Simulation summary

With GGA-PBEsol, we obtain for the (010) surface of Ni2GeSi [Pmc21] (16.9 Å film) a density of states within about 0.2 eV of the Fermi level of 0.422 states/eV per atom.
With GGA-PBEsol, we obtain for orthorhombic PtSi(001) (5.9 Å thin film) a work function of 4.74 eV. Experiment gives PtSi (Pnma) a work function of 5.4 eV (approximate mid-value of reported values).
With MACE-MPA-0 (machine-learned potential), we obtain for PdPt3 [Pm-3m] a shear modulus (Hill average) of 57.51 GPa, a Young's modulus (Hill average) of 159.1 GPa, a highest zone-centre vibration of the computed cell of 191.7 cm⁻¹, an energy of mixing from Pt and Pd in the Fm-3m structure of -26.05 meV/atom, a Poisson's ratio (Hill average) of 0.383 and a longitudinal speed of sound in a polycrystal of 4.056 km/s.
Calculations on Mo₄WC₅(010) [#38] (14.5 Å thin film) with r²SCAN yield a work function of 4.22 eV.
Calculations on a neutral Nb vacancy (V_Nb) in NbHfC₂ [#166] (28-atom host supercell, chemical potentials taken from the elemental phases) with r²SCAN yield a formation energy of 6.36 eV.
With GGA-PBEsol, we obtain for a S atom occupying a N lattice site (S_N) (next to 1 In and 3 Sc) in InScN₂ [#31] (1-in-16 replacement) a computed widest gap near the Fermi level of 1.451 eV and a computed gap between filled and empty levels of 0.000 eV.
Calculations on BiSbSeTe₂ [#11] with MACE-MPA-0+D3(BJ) (machine-learned potential) yield a volume of 31.1 Å³/atom.
Calculations on the (010) surface of Pt2SeTe3 [Cm] (8.0 Å film) with r²SCAN yield a computed band gap of 0.00 eV.
With HSE06@PBE, we obtain for Ga₂PAs(11-20) [#156] (7.8 Å thin film) a computed smallest direct gap of 2.440 eV. In the lab, GaP0.5As0.5 (alloy, F-43m) shows a smallest direct gap of 2.04 eV (polycrystal, 1e+17 carriers per cm³, 300 K, electroreflectance).
Calculations on monoclinic GaInO₃(100) [#12] (6.3 Å thin film) with SevenNet-0 (machine-learned potential) yield a surface energy of 0.36 J/m2.
Calculations on a neutral S vacancy (V_S) in Mo₂SSe₂Te [#156] (24-atom host supercell, chemical potentials taken from the elemental phases) with r²SCAN+D3(BJ) yield a formation energy of 3.67 eV.
With r²SCAN, we obtain for ZrGe₂SiO₈ [#6] (remark: doubtful: the cell and its end members may not have kept one structure) an energy of mixing from Ge3SiO8 and Zr3SiO8 in the P2/m structure of 52.44 meV/atom.
With GGA-PBEsol, we obtain for Al₃GaN₄ [#6] a lattice constant a of 5.042 Å, a lattice constant b of 3.130 Å and a lattice constant c of 10.84 Å.
Calculations on zinc-blende SiGe(110) (H-terminated 11.8 Å slab) with PW91+SOC yield an ionization energy of 4.51 eV.
With WC, we obtain for Ti₃CN₂ [#71] a computed band gap of 0.00 eV.
Calculations on Fe3O4 [I41/amd] with GGA-PBE (remark: not the ground state) yield a largest spin moment on one atom of 3.876 μB. Experimentally, Fe3O4 (Fd-3m) has an ordered moment of 3.82 μB (for Fe, A site, polarized neutron diffraction).
Calculations on a neutral N vacancy (V_N) (next to 2 Si) in HfSi₅N₈ [#82] (28-site supercell) with r²SCAN yield a net spin moment of the cell of 0.999 μB and a largest spin moment on one atom of 0.179 μB.
Calculations on the (100) surface of Fe6AlAsN2 [I-42m] (7.8 Å film) with r²SCAN (remark: doubtful: it includes the strain energy of another functional's geometry) yield a surface energy of 1.41 J/m2.
Calculations on the (10-11) surface of Ba2N [R-3m] (10.1 Å film) with GGA-PBEsol yield a surface energy of 0.29 J/m2.
With GGA-PBE, we obtain for an Er atom occupying an Al lattice site (Er_Al) (site 1 of 3) in Al₆P₂NAs₃ [#157] (1-in-18 replacement) a substitution energy of -0.09 eV.
Calculations on MoV₂TiSi₈ [#25] with GGA-PBE yield a formation energy of -0.31 eV/atom.
Calculations on a neutral B vacancy in TiMn2B6 [R-3m] (36-atom cell, from the pure elements) with MACE-MPA-0 (machine-learned potential) yield a formation energy of 0.93 eV.
Calculations on the (11-20) surface of In3Ga2As3Sb2 [R3m] (4.4 Å film) with GGA-PBE yield a mean distance to the nearest neighbour of 2.582 Å, a distance between the film's outermost nuclei of 3.274 Å and a shortest distance between two atoms of 2.442 Å.
With DFT-LDA, we obtain for Al₃Ga₂Sb₅(11-20) [#8] (8.7 Å thin film) an ionization energy of 4.90 eV.